DFT results

r2SCAN meta-GGA run on asymmetric 52.2° grain boundary (5 -11 3)/(-5 -9 7) (Σ31) in bcc W finished: largest interstitial void radius (void center to nearest nucleus) = 2.26 Å
harmonic transition-state theory on optB88-vdW//rev-vdW-DF2 run on transformation of surface-bound MoO(NH)(OH) into surface-bound MoO(H2O)N on the Mo/N-terminated (001) facet of β-phase Mo2N (remark: the same calculation in rev-vdW-DF2 missed its lab check on barriers) finished: log₁₀ of the forward rate constant kf (s⁻¹) at 200 °C = -3.5, log₁₀ of the forward rate constant kf (s⁻¹) at 300 °C = -0.5, log₁₀ of the forward rate constant kf (s⁻¹) at 400 °C = 1.6, base-10 logarithm of the reverse reaction rate constant in s⁻¹ at 300 °C = 7.6
ωB97X-D3(BJ) run on gaseous Ta(NtBu)(NEt2)2⁻, singlet, anion of: (tert-butylimido)bis(diethylamido)tantalum finished: zero-point energy = 10.967 eV
CCSD(T)//ωB97X-D3(BJ) run on gaseous InCl2(PH3), name: dichloro(phosphine)indium (remark: not checked against measurements) finished: VIE = 8.11 eV, adiabatic ionization energy = 6.98 eV, EA (vertical) = 2.16 eV, electron affinity E(optimized neutral) − E(optimized anion) = 3.07 eV, vertical detachment energy (VDE) of the anion = 3.77 eV
B3LYP-D4/C-PCM run on the second transition state in the aqueous oxidation of the Si-Si bond of SiH-Si across the dimer of a nine-atom cage cut from Si(100) and capped with H (a cluster model of silicon) by H2O2, 3 further explicit waters, etchant at 1 mol/L, multistep oxidation; at this point: Si-O forms, Si-Si breaks and O-O breaks finished: Si–Si distance to the leaving group = 2.461 Å, imaginary frequency magnitude = 315 cm^-1, r(Si–O, forming) = 2.606 Å, ∠(forming bond, bond to LG) = 44 deg
r2SCAN-D4/SMD//B3LYP-D4 with 12 explicit outer waters run on displacement of H2O from [Fe(NH2OH)(H2O)5]³⁺ by NH2OH to form [Fe(NH2OH)2(H2O)4]³⁺ in aqueous solution, ligand, in any protonation state: hydroxylamine (remark: the same calculation in ωB97M-V/SMD missed its lab check; the method's mean absolute error on like measurements is 1.9 log units) finished: log K for binding at 25 °C = 3.0
RPBE//rev-vdW-DF2 run on reaction 1/2 [CoCl2]2(g) + Si3H8(g) → CoSi2(s) + SiCl2(g) + 4 H2(g) (remark: this method missed its lab check, putting depositions too far uphill) finished: ZPE-uncorrected reaction energy (electronic energies only) = -1.94 eV, reaction free energy at 200 °C with each gas at 1 bar = -3.71 eV, reaction free energy at 300 °C with each gas at 1 bar = -4.04 eV, reaction free energy at 400 °C with each gas at 1 bar = -4.37 eV
PBEsol ΔSCF on HSE06 geometries run on SiO2 on strained Si0.75Ge0.25(110) lattice-matched in plane to Si, O atom (bonded to 2 Si at 1.61 to 1.64 Å with an angle of 137°; 2.6 Å from the defect's centre; 5.4 Å into the amorphous SiO2 from the interface) at an O vacancy (charge 0; 4.7 Å into the amorphous SiO2 from the interface) in a stack (remark: atoms' shifts narrowly missed their lab check; one small model of the interface) finished: O 1s binding energy shift relative to the average inside the defect-free amorphous SiO2 = -0.11 eV, O 1s initial-state shift with respect to the average binding energy in the interior of the amorphous SiO2 without the defect = 0.14 eV, final-state relaxation component of the oxygen 1s photoemission shift from the average line inside the amorphous SiO2 before the defect is introduced = -0.25 eV